r2SCAN+rVV10 predicts that Tl4Si2Te5Se in P-1 has a bulk modulus of 22 GPa.
an optimally tuned hybrid (PBE-based) gives La2BeSiO6 in Fm-3m a tuned share of exact exchange at short range of 27.2 % and a spread of the Wannier function that it's tuned on of 1.34 Å².
DFT (r2SCAN) gives Al3AgAs2Se2 in P-4m2 a density of 4.34 g/cm³, an energy above competing phases of 19 meV/atom and a cohesive energy of 3.72 eV/atom.
r2SCAN, for the best-conducting or the mean polarisation predicts that tantalum triselenide (TaSe3) in P21/m (wavelength: 633, thickness: 10) (remark: above a zero of ε1 at 0.68 eV that is too damped to count) has an energy of the lowest plasmon for the best-conducting or the mean polarisation of 21.28 eV.
r2SCAN+rVV10 gives AlPbAsO6 in P312 a shear modulus of 106 GPa and a Young's modulus of 268 GPa.
optB86b-vdW gives KSi2 in P-3m1 an energy of formation of -0.01 eV per atom.
HSE06, without spin-orbit coupling gives cuspidine-type Ga2Nd4O9 (remark: 4f levels left out) a calculated band gap in the photodiode of 5.21 eV.
DFT (r2SCAN) predicts that Ga4Cd3CaBa4Na4Se16 in I-4 has a density of 4.71 g/cm³ and a cohesive energy of 3.55 eV/atom.
r2SCAN+rVV10 predicts that Bi2CdCa2 in Cmc21 has a lattice thermal conductivity in its best direction at 300 K by the Boltzmann equation in r2SCAN of 0.70 W/(m K).
DFT (r2SCAN) gives the (11-20) face of Mn3VTa2 in P-3m1 (spin-unpolarized) a work function of 4.73 eV.
DFT (r2SCAN) gives ZrInNCl in P-3m1 an energy of formation of -1.50 eV per atom.
r2SCAN+rVV10 gives the (012) face of Bi3SrBa6F8 in Pbam an ionization potential of 2.50 eV.
DFT (r2SCAN) gives Rh2FeSc in P4/mmm (remark: the magnetic order is undecided) a largest atomic moment of 3.48 μB, a magnetisation of 0.00 T, a size of the spin polarisation at Fermi level of 0.00 % and a lead of parallel spins over the best other order of 0.0 meV per magnetic atom.
DFT (r2SCAN) gives RuBa2H6 in Fm-3m a volume of 14.4 Å³ per atom.
r2SCAN+rVV10 predicts that SnGa2MgAs4 in I-4 has a density of 4.88 g/cm³, an energy above competing phases of 20 meV/atom and a cohesive energy of 3.35 eV/atom.
DFT (r2SCAN) predicts that Ca2LaTaO6 in P21 (temperature: 300) has a lattice thermal conductivity along c at 300 K by the Boltzmann equation in r2SCAN of 2.00 W/(m K).
hybrid DFT (HSE06) predicts that Ni2MgBaO6 in R-3 (temperature: 300) has a lattice thermal conductivity in its best direction at 300 K by the Boltzmann equation in HSE06 of 25.02 W/(m K), a mean lattice thermal conductivity with one isotope of each element at 300 K by the Boltzmann equation in HSE06 of 20.23 W/(m K), a share of the heat-carrying phonons' scattering that is by four-phonon collisions at 300 K by the Boltzmann equation in HSE06 of 4.6 %, a free path beyond which half of the heat is carried at 300 K by the Boltzmann equation in HSE06 of 30.5 nm, a lattice thermal conductivity along a at 300 K by the Boltzmann equation in HSE06 of 25.02 W/(m K) and a lattice thermal conductivity along b at 300 K by the Boltzmann equation in HSE06 of 25.02 W/(m K).
r2SCAN+D4 predicts that Li4Cu2Te3 in P-3m1 has a volume of 20.9 Å³ per atom.
DFT (r2SCAN) predicts that Hg3Ag in P-6m2 has a density of 13.21 g/cm³, a cohesive energy of 1.01 eV/atom and a states at Fermi level of 0.26 per eV per atom.
hybrid DFT (HSE06) gives CrO3 in Pnma a calculated least direct gap of 3.54 eV. Experimentally, CrO3 (Ama2) has an optical gap of 2.0 eV (crystalline).
r2SCAN+rVV10 predicts that ZnMg4Se5 in R3m has a bulk modulus of 53 GPa.
DFT (r2SCAN) gives RhCuSe2S2 in P21/c a volume of 17.6 Å³ per atom.
hybrid DFT (HSE06) predicts that ScCu2KB2S6 in P-3 has a static permittivity of 8.0.
HSE06+D3 gives zinc diiodide (ZnI2) in Ibam a volume of 35.8 Å³ per atom.
hybrid DFT (HSE06) predicts that antifluorite lithium sulphide (temperature: 300, grain: 20) has a lattice thermal conductivity in its best direction at 300 K by the Boltzmann equation in HSE06 of 13.09 W/(m K), a mean lattice thermal conductivity with one isotope of each element at 300 K by the Boltzmann equation in HSE06 of 13.64 W/(m K), a share of the heat-carrying phonons' scattering that is by four-phonon collisions at 300 K by the Boltzmann equation in HSE06 of 9.7 %, a free path beyond which half of the heat is carried at 300 K by the Boltzmann equation in HSE06 of 15.8 nm, a lattice thermal conductivity along a at 300 K by the Boltzmann equation in HSE06 of 13.09 W/(m K) and a lattice thermal conductivity along b at 300 K by the Boltzmann equation in HSE06 of 13.09 W/(m K).
DFT (r2SCAN) gives Au2Na4O in P4/nmm an energy of formation of -0.70 eV per atom.
DFT (r2SCAN) predicts that Ti2BO in Cmcm has a volume of 10.0 Å³ per atom.
DFT (r2SCAN) gives Sc2O in P42/mnm a volume of 15.3 Å³ per atom.
DFT (r2SCAN) predicts that GaP3N6 in I-42d has a volume of 10.7 Å³ per atom.
DFT (r2SCAN) predicts that Ru3FeSi4 in R-3m has a volume of 11.9 Å³ per atom.
DFT (r2SCAN) gives the (111) face of uranium trisilicide (USi3) in Pm-3m a surface energy of 1.24 J/m².
DFT (PBEsol) gives Al10Ga3ZnHfLu in P4mm a bulk modulus of 89 GPa.